Calculated properties

formula; system; method; remark; isotropic ⁶⁹Ga hyperfine interaction A_iso [MHz]; smallest-magnitude principal component of the ⁶⁹Ga HFC tensor [MHz]; ⁶⁹Ga hyperfine tensor eigenvalue of second-largest magnitude [MHz]; largest-magnitude ⁶⁹Ga A-tensor principal component [MHz]
InGaZnO₄ (amorphous, quench rate = 3 K/ps); "Ga atom (neighbours O at 1.81, 1.88, 1.90 and 1.90 Å; nearest metal Ga at 3.08 Å; 2.2 Å from the defect) at interstitial H (charge 0; as H on metal; nearest metals Zn at 1.7 Å, Ga at 2.2 Å, Ga at 2.7 Å, In at 2.9 Å and Zn at 3.2 Å)"; r2SCAN; "a learned potential made the glass; this method's Ga and In couplings were 30 to 70% too small in two measured radicals; the isotropic part lacks core polarization; this form is never the stable one in HSE06"; -66.1; -63.4; -67.2; -67.9